Simulation summary

[r²SCAN] amorphous oxide with a metal composition of In:Ga:Zn = 1:2:1, O atom (bonded to 1 In and 2 Ga; to 1 In and 3 Ga without the defect; 3.13 Å from the defect) at interstitial H (charge +1; as a hydroxyl; nearest metals In at 2.7 Å, Ga at 2.9 Å, In at 2.9 Å, Ga at 3.2 Å and Ga at 3.3 Å) (remark: not checked against measurements; a learned potential made the glass; includes a lasting rearrangement of the glass; without the cell's charged background, about 0.2 eV higher per unit of positive charge; with the core hole its sign may differ): initial-state O 1s binding-energy shift (relative to its element's mean in the defect-free film) = -0.31 eV, initial-state O 1s binding-energy shift (relative to the same atom without the defect) = -0.08 eV
[r²SCAN] amorphous InGaZnO4 quenched at 270 K/ps, O atom (neighbours In at 2.05 Å (which has 5 O), In at 2.08 Å (5 O), Zn at 2.14 Å (5 O)), pristine, quenched model 4 (remark: not checked against measurements; a learned potential made the glass): initial-state O 1s binding-energy shift (relative to its element's mean in the defect-free film) = -0.54 eV
[r²SCAN] amorphous oxide with a metal composition of In:Ga:Zn = 2:1:3, O atom (bonded to 3 In and 1 Ga; to 2 In and 1 Ga without the defect; 3.35 Å from the defect) at an O vacancy (charge 0; the missing O was bonded to 1 In, 1 Ga and 2 Zn; nearest metals Zn at 1.7 Å, In at 1.7 Å, Ga at 2.0 Å, Zn at 2.4 Å and Zn at 3.5 Å) (remark: not checked against measurements; a learned potential made the glass; it may ionize in a larger cell; includes a lasting rearrangement of the glass; with the core hole its sign may differ): initial-state O 1s binding-energy shift (relative to its element's mean in the defect-free film) = -0.55 eV, initial-state O 1s binding-energy shift (relative to the same atom without the defect) = -0.09 eV
[r²SCAN] amorphous oxide with a metal composition of In:Ga:Zn = 3:1:2, O atom (bonded to 3 In; to 3 In and 1 Zn without the defect; 2.82 Å from the defect) at interstitial H (charge -1; as H on metal; nearest metals In at 1.8 Å, In at 2.1 Å, Zn at 2.6 Å, Ga at 3.1 Å and In at 3.2 Å) (remark: not checked against measurements; a learned potential made the glass; usually not the lowest form at this charge; without the cell's charged background, about 0.2 eV higher per unit of positive charge; with the core hole its sign may differ): initial-state O 1s binding-energy shift (relative to its element's mean in the defect-free film) = -0.48 eV, initial-state O 1s binding-energy shift (relative to the same atom without the defect) = -0.28 eV
[r²SCAN] amorphous Ga2O3, O atom (bonded to 3 Ga; 1.95 Å from the defect) at an O vacancy (charge +2; the missing O was bonded to 3 Ga; nearest metals Ga at 2.2 Å, Ga at 2.4 Å, Ga at 2.7 Å, Ga at 3.4 Å and Ga at 3.5 Å) (remark: not checked against measurements; a learned potential made the glass; without the cell's charged background, about 0.2 eV higher per unit of positive charge; with the core hole its sign may differ): initial-state O 1s binding-energy shift (relative to its element's mean in the defect-free film) = 0.19 eV, initial-state O 1s binding-energy shift (relative to the same atom without the defect) = 0.32 eV
[r²SCAN] amorphous In-Ga-Zn oxide (In:Ga:Zn = 4:1:1), O atom (bonded to 3 In and 1 Ga; 2.61 Å from the defect) at an O vacancy holding two H (charge 0; as two H on metals; the missing O was bonded to 2 In, 1 Ga and 1 Zn; nearest metals Ga at 2.0 Å, In at 2.4 Å, Zn at 2.4 Å, In at 2.5 Å and In at 3.2 Å) (remark: not checked against measurements; a learned potential made the glass; with the core hole its sign may differ): initial-state O 1s binding-energy shift (relative to its element's mean in the defect-free film) = -0.03 eV, initial-state O 1s binding-energy shift (relative to the same atom without the defect) = 0.06 eV
[r²SCAN] amorphous oxide with a metal composition of In:Ga:Zn = 1:1:2, O atom (bonded to 2 In and 1 Ga; 3.72 Å from the defect) at interstitial H (charge -1; as a hydroxyl; nearest metals Zn at 2.3 Å, Zn at 2.4 Å, In at 2.5 Å, Ga at 2.6 Å and Ga at 2.8 Å) (remark: not checked against measurements; a learned potential made the glass; it may ionize in a larger cell; metals trap two of the electrons, and in HSE06 such forms are almost never as stable as charge +1; without the cell's charged background, about 0.2 eV higher per unit of positive charge; with the core hole its sign may differ): initial-state O 1s binding-energy shift (relative to its element's mean in the defect-free film) = 0.45 eV, initial-state O 1s binding-energy shift (relative to the same atom without the defect) = -0.09 eV
[r²SCAN] amorphous In2O3, O atom (bonded to 4 In; 3.20 Å from the defect) at an O vacancy holding one H (charge +1; as H on metal; the missing O was bonded to 4 In; nearest metals In at 1.8 Å, In at 2.6 Å, In at 2.6 Å, In at 3.6 Å and In at 3.6 Å) (remark: not checked against measurements; a learned potential made the glass; includes a lasting rearrangement of the glass; without the cell's charged background, about 0.2 eV higher per unit of positive charge; with the core hole its sign may differ): initial-state O 1s binding-energy shift (relative to its element's mean in the defect-free film) = -0.12 eV, initial-state O 1s binding-energy shift (relative to the same atom without the defect) = -0.02 eV